Calculated properties

We ran LAK ΔSCF on r2SCAN geometries on an In atom (neighbours O at 2.02, 2.05, 2.09, 2.19 and 2.28 Å; nearest metal Ga at 2.93 Å; 3.17 Å from the defect) at interstitial H (charge +1; as a hydroxyl; nearest metals Zn at 2.4 Å, In at 2.5 Å, Zn at 2.8 Å, Zn at 2.9 Å and Ga at 3.2 Å) in low-density a-InGaZnO4 model with ρ = 4.75 g·cm⁻³ (remark: not checked against measurements; a learned potential made the glass; includes a lasting rearrangement of the glass; without the cell's charged background, about 0.2 eV higher per unit of positive charge) and found that its ΔBE(In 3d) relative to the In mean in the defect-free film is 0.03 eV.